When Cu₂AgAl₃O₆ [C2/m, no. 12] is calculated with vdW-DF-cx (remark: doubtful: it includes the strain energy of another functional's geometry), the ΔE_mix vs. R3̄m CuAlO₂ and R3̄m AgAlO₂ is 12.81 meV/atom.